Simulation summary

* Mn2SSe2, 2D sheet, bilayer, 180° twist, Se on top of Se: rVV10 work function 5.40 eV
* NiTe, 2D sheet, bilayer, 0° twist, Te over deeper-lying Te: rVV10 (remark: doubtful) work function 4.73 eV